According to DD-PBE0 on HSE06 geometries, a Zn-on-Al substitution paired with the N vacancy in Al1 N1 (charge +1, spin 1/2, about Cs symmetry, nucleus: Al with 4 N at 1.88 to 1.91 Å, 2.99 Å from the atom with the most spin, mean of 2 alike) (remark: the isotropic part lacks core polarization) has a ²⁷Al Fermi contact coupling A_iso of 5.99 MHz and a ²⁷Al dipolar hyperfine coupling b (A∥ = a_iso + 2b) of 0.48 MHz.